Computed values

| crystal | case | method | remark | thermochemical threshold energy at 0 K [eV] |
|---|---|---|---|---|
| gas-phase dissociative ionization e⁻ + Sn(nBu)Cl3 → Sn(nBu)Cl2⁺ + Cl + 2 e⁻ | - | PBE0-D3(BJ)//ωB97X-D3(BJ) | not checked against measurements | 10.97 |
| electron-impact dissociative attachment of C2F5CH=CH2 gas producing CF3CF2CHCH + H⁻ | parent molecule: 3,3,4,4,4-pentafluoro-1-butene | PBE0-D3(BJ)//ωB97X-D3(BJ) | not checked against measurements | 4.06 |
| dissociative attachment process e + ZrFCl → Cl⁻ + ZrF in the gas phase | - | r2SCAN-D4//ωB97X-D3(BJ) | not checked against measurements; a ground state's spin is unsure | 1.78 |
| WHF2⁺ + F + 2e⁻ channel in electron ionization of gaseous WHF3 | - | r2SCAN-D4//ωB97X-D3(BJ) | not checked against measurements | 13.79 |
| gas-phase dissociative electron attachment e⁻ + Zn(OMe)2 → Zn(OMe)⁻ + OCH3 | - | B2GP-PLYP-D3(BJ)//ωB97X-D3(BJ) | not checked against measurements | 1.92 |
| NbBr3⁺ + Br + 2e⁻ channel in electron ionization of gaseous NbBr4 | - | B2GP-PLYP-D3(BJ)//ωB97X-D3(BJ) | not checked against measurements | 11.25 |
| fragmentation of an isolated Ir(CO)3 molecule into Ir(CO)2⁻ and CO upon electron attachment | - | PBE0-D3(BJ)//ωB97X-D3(BJ) | not checked against measurements | -0.41 |
| process ZnS(g) + e⁻ → Zn(g) + S⁺(g) + 2e⁻ | - | r2SCAN-D4//ωB97X-D3(BJ) | not checked against measurements | 11.91 |
| gas-phase EI fragmentation pathway ScF3 + e⁻ → ScF2 + F⁺ + 2e⁻ | - | PBE0-D3(BJ)//ωB97X-D3(BJ) | not checked against measurements | 24.07 |
| dissociative electron attachment to gas-phase SrF2 yielding SrF⁻ + F | - | r2SCAN-D4//ωB97X-D3(BJ) | not checked against measurements | 5.11 |
| gas-phase dissociative ionization e⁻ + InCpMe2 → InCpMe + CH3⁺ + 2 e⁻ | - | B2GP-PLYP-D3(BJ)//ωB97X-D3(BJ) | not checked against measurements | 12.22 |
| the gas-phase dissociative electron attachment e⁻ + SiCpF3 → SiCpF2 + F⁻ | - | r2SCAN-D4//ωB97X-D3(BJ) | not checked against measurements | 3.52 |
| the gas-phase dissociative electron attachment e⁻ + AsO2H → As(O)H⁻ + O | - | CCSD(T)//ωB97X-D3(BJ) | not checked against measurements | 2.42 |
| gas-phase dissociative ionization e⁻ + BMe2(OSiMe3) → BMe2⁺ + OSiMe3 + 2 e⁻ | - | ωB97M-V//ωB97X-D3(BJ) | not checked against measurements | 12.33 |
| gas-phase dissociative electron attachment e⁻ + InMe(nBu) → In(nBu)⁻ + CH3 | - | B2GP-PLYP-D3(BJ)//ωB97X-D3(BJ) | not checked against measurements | 0.86 |
| dissociative electron attachment to gas-phase PF5 yielding PF4⁻ + F | - | r2SCAN-D4//ωB97X-D3(BJ) | not checked against measurements | 2.66 |